Calculated properties

AuTi$_{3}$Sb$_{5}$ [No. 2] was studied in r2SCAN+rVV10 (remark: the magnetic order is undecided), where its maximum local moment m$_{max}$ equals 0.83 μB, its magnetization equals 0.02 T, its Fermi-level spin polarization magnitude equals 5 % and its E(lowest non-FM order) − E(FM) equals -2 meV per magnetic atom. Al$_{4}$Mo$_{3}$B$_{2}$ [No. 13] was studied in r2SCAN (remark: the magnetic order is undecided), where its maximum local moment m$_{max}$ equals 0.14 μB, its magnetization equals 0.01 T, its Fermi-level spin polarization magnitude equals 6 % and its E(lowest non-FM order) − E(FM) equals 2 meV per magnetic atom. AlCoB [No. 119] was studied in r2SCAN, where its maximum local moment m$_{max}$ equals 0.71 μB, its magnetization equals 0.00 T, its Fermi-level spin polarization magnitude equals 0.00 % and its E(lowest non-FM order) − E(FM) equals -11 meV per magnetic atom. CoSiTe$_{4}$ [No. 10] was studied in r2SCAN+rVV10, where its maximum local moment m$_{max}$ equals 1.44 μB, its magnetization equals 0.00 T, its Fermi-level spin polarization magnitude equals 0.00 % and its E(lowest non-FM order) − E(FM) equals -17 meV per magnetic atom. Within r2SCAN+U, Cr$_{5}$Sc$_{5}$HgF$_{30}$ [No. 1] (remark: the magnetic order is undecided) is found to have a maximum local moment m$_{max}$ of 2.40 μB, a magnetization of 0.06 T and an E(lowest non-FM order) − E(FM) of -3 meV per magnetic atom. Within r2SCAN, Ru$_{2}$SrO$_{6}$ [No. 162] is found to have a maximum local moment m$_{max}$ of 1.41 μB, a magnetization of 0.00 T and an E(lowest non-FM order) − E(FM) of -207 meV per magnetic atom. Measurements on it find an ordered moment of 1.3 μB (for Ru). ZrAlMnO$_{5}$ [No. 9] was studied in r2SCAN+U (remark: the magnetic order is undecided), where its maximum local moment m$_{max}$ equals 3.36 μB, its magnetization equals 0.54 T and its E(lowest non-FM order) − E(FM) equals 0.0 meV per magnetic atom. ZnMn$_{3}$Nb$_{3}$GeSi [No. 174] was studied in r2SCAN, where its maximum local moment m$_{max}$ equals 3.36 μB, its magnetization equals 0.71 T, its Fermi-level spin polarization magnitude equals 18 % and its E(lowest non-FM order) − E(FM) equals 39 meV per magnetic atom. MoO$_{2}$ [No. 141] was studied in r2SCAN+U, where its maximum local moment m$_{max}$ equals 1.25 μB, its magnetization equals 0.60 T, its Fermi-level spin polarization magnitude equals 100 % and its E(lowest non-FM order) − E(FM) equals 50 meV per magnetic atom. Be$_{3}$Fe [No. 59] was studied in r2SCAN, where its maximum local moment m$_{max}$ equals 1.14 μB, its magnetization equals 0.00 T, its Fermi-level spin polarization magnitude equals 0.00 % and its E(lowest non-FM order) − E(FM) equals -77 meV per magnetic atom. Within r2SCAN+U+rVV10, CuFeGaRhO5 [P3m1] is found to have a maximum local moment m$_{max}$ of 3.65 μB, a magnetization of 0.00 T and an E(lowest non-FM order) − E(FM) of -315 meV per magnetic atom. WTaCuO$_{7}$ [No. 4] was studied in r2SCAN+rVV10, where its maximum local moment m$_{max}$ equals 0.70 μB, its magnetization equals 0.00 T and its E(lowest non-FM order) − E(FM) equals -4 meV per magnetic atom.